Computed values

Crystal & Space group & Case & lab value & Theory & Remark & γ_surf [J m⁻²] \\
\hline
AgCuIn4 (100) & I422 & slab thickness = 10.1 Å & - & PBEsol & - & 0.72 \\
Be3CdS3Se (11-20) & R3m & slab thickness = 3.6 Å & - & r2SCAN & - & 0.20 \\
ordered Ta0.5Nb0.5P (010) & Imm2 & slab thickness = 5.0 Å & - & r2SCAN+SOC & doubtful: it includes the strain energy of another functional's geometry & 2.88 \\
MnNiAl2 (110) & P4/mmm & slab thickness = 7.8 Å & - & rev-vdW-DF2 & doubtful: it includes the strain energy of another functional's geometry & 1.98 \\
InAl2NP2 (11-20) & P3m1 & slab thickness = 7.5 Å & - & PBEsol+D3(BJ) & doubtful: it includes the strain energy of another functional's geometry & 0.61 \\
Pd (001) & Fm-3m & slab thickness = 17.6 Å & Pd (fcc, Fm-3m): mean surface energy 2.1 J/m² & rVV10 & doubtful: it includes the strain energy of another functional's geometry & 1.81 \\
Na2PdC2 & P-3m1 & (11-20) surface, 4.5 Å film & - & PBE & doubtful: it includes the strain energy of another functional's geometry & 0.42 \\
B2 ScRh & Pm-3m & (110) surface, 9.0 Å film & - & MACE-MPA-0 (machine-learned potential) & - & 1.51 \\
CuZnO2 & Pmma & (110) surface, 7.9 Å film & - & r2SCAN+D3(BJ)-ATM & doubtful: it includes the strain energy of another functional's geometry & 1.02 \\
ordered W0.5Mo0.5GeSi (110) & C2/m & slab thickness = 9.1 Å & - & PBE & - & 1.77 \\
In & P63/mmc & (10-10) surface, 5.7 Å film & In (I4/mmm): mean surface energy 0.674 J/m² (high temperature, near melting point) & PBE+rVV10L & doubtful: it includes the strain energy of another functional's geometry & 0.47 \\
alpha-GeTe (11-20) & - & slab thickness = 6.2 Å & - & PBEsol & - & 0.46 \\
InPb (11-20) & R-3m & slab thickness = 10.5 Å & - & PBE & - & 0.35 \\
ordered Hf0.25Ti0.75N (010) & C2/m & slab thickness = 7.6 Å & - & PET-OMAD-S (machine-learned potential) & - & 2.94 \\
CrPAs & C2/m & (100) surface, 14.6 Å film & - & SevenNet-0 (machine-learned potential) & - & 1.05 \\
wurtzite GaSb & P63mc & (10-10) surface, 15.2 Å film & - & MACE-MPA-0+D3(BJ) (machine-learned potential) & - & 0.60 \\
TaW2N3 (11-20) & P-6m2 & slab thickness = 7.3 Å & - & rev-vdW-DF2 & doubtful: it includes the strain energy of another functional's geometry & 2.43 \\
α-PbO2-type SnO2 (001) & Pbcn & slab thickness = 5.2 Å & - & MACE-MPA-0 (machine-learned potential) & - & 1.25 \\
PbCdTe2 (11-20) & R-3m & slab thickness = 4.4 Å & - & PET-OMAD-S (machine-learned potential) & - & 0.18 \\
pyrite PdSe2 (110) & - & slab thickness = 6.7 Å & - & optB88-vdW & doubtful: it includes the strain energy of another functional's geometry & 0.74 \\
PtNi2 & P-3m1 & (10-11) surface, 8.5 Å film & - & PBEsol & - & 2.37 \\
ordered Si1.5Ge0.5C (110) & C2221 & slab thickness = 4.5 Å & - & PBE & doubtful: it includes the strain energy of another functional's geometry & 1.17 \\
ordered NiGe0.5Si0.5 (110) & Pmm2 & slab thickness = 9.0 Å & - & LDA & doubtful: it includes the strain energy of another functional's geometry & 1.14 \\
Ta2WMo2 & Fmmm & (010) surface, 6.8 Å film & - & EAM (force field) & - & 2.19 \\
NiH & Fm-3m & (110) surface, 21.1 Å film & - & PW91 & doubtful: it includes the strain energy of another functional's geometry & 1.53 \\
zinc-blende ZnS (110) & F-43m & slab thickness = 11.4 Å & - & PBE & doubtful: it includes the strain energy of another functional's geometry & 0.43 \\
Te2GeO6 (010) & P21/c & slab thickness = 13.8 Å & - & PBE+D3 & doubtful: it includes the strain energy of another functional's geometry & 0.98 \\
face-centered cubic Ni (001) & - & slab thickness = 8.7 Å & Ni (Fm-3m): mean surface energy 1.86 J/m² (in ultra high vacuum or helium) & CHGNet 0.3.0 (machine-learned potential) & - & 1.96 \\
TiNiSi2 (100) & Pmmn & slab thickness = 5.8 Å & - & PBE & doubtful: it includes the strain energy of another functional's geometry & 1.21 \\
CoFe (001) & P2/c & slab thickness = 3.4 Å & - & PBEsol & - & 2.84 \\
ordered Ta0.5Nb0.5C (11-20) & P-6m2 & slab thickness = 7.4 Å & - & LDA & doubtful: it includes the strain energy of another functional's geometry & 2.72 \\
MnHgSeTe (11-20) & P3m1 & slab thickness = 8.8 Å & - & SevenNet-0 (machine-learned potential) & not the ground state & 0.20 \\